Simulation summary

When a Sn(Ga)-v(Ga) pair in GaAs (charge -1, spin 1/2, about C1 symmetry, nucleus: As with 4 Ga at 2.45 to 2.48 Å, 4.07 Å from the atom with the most spin, the lower in isotropic coupling's size of 2 such) is calculated with r²SCAN on HSE06 geometries (remark: probably depends on the cell's size; sensitive to the k-mesh; rough, as it's sensitive to the k-mesh), the ⁷⁵As NQCC is 8.25 MHz.